Calculated properties

Ge2 Pd1 Sn1 Sr1(101) [I4mm, No. 107], Ge termination above Sn by r²SCAN -> WF 4.50 eV
B1 strontium oxide, native O interstitial ($\mathrm{O_{i}}$) by r²SCAN with HSE06 band edges -> (0/2-) defect level above the top of the valence band 3.12 eV, (0/2-) defect level below the bottom of the conduction band 1.68 eV
Mn5 Si1 Ti6(011) [Pmmn, No. 59], Si termination above 2 Ti by r²SCAN -> local moment on the titanium atoms nearest the surface 0.98 Bohr magnetons
ordered CuGaTe$_{0.5}$S$_{1.5}$ [C2, No. 5], N-on-S substitution ($\mathrm{N_{S}}$), 2b position, fractional coordinates 0, 0.78, 0.5 by r²SCAN with HSE06 band edges -> (0/1-) defect level above the top of the valence band 0.05 eV, (0/1-) defect level below the bottom of the conduction band 1.72 eV
Sn1 Yb1(001) [P4/mmm, No. 123], Yb termination above Sn by r²SCAN -> WF 3.55 eV
CdAl4As4S [R3m], (11-20) surface, ending in CdAl4As4S over CdAl4As4S by r²SCAN -> γ$_{surf}$ 0.76 J/m²
Ge3 Se4(001) [C2/m, No. 12], half a layer of Se termination above Ge by r²SCAN -> surface energy averaged over both terminations 0.20 J/m², average isotropic surface stress (positive = tensile) 0.3 N/m
quartz (silica) [P3$_2$21, No. 154], Hf–Cu defect pair ($\mathrm{Hf_{Si}}$–$\mathrm{Cu_{i}}$) by PBE0 -> E$_b$ for $\mathrm{Hf_{Si}}^{0}$ + $\mathrm{Cu_{i}}^{2+}$ ⇌ ($\mathrm{Hf_{Si}}$–$\mathrm{Cu_{i}}$)$^{2+}$ (isolated defects minus complex) 0.36 eV, E$_b$ for $\mathrm{Hf_{Si}}^{0}$ + $\mathrm{Cu_{i}}^{1+}$ ⇌ ($\mathrm{Hf_{Si}}$–$\mathrm{Cu_{i}}$)$^{1+}$ (isolated defects minus complex) 0.31 eV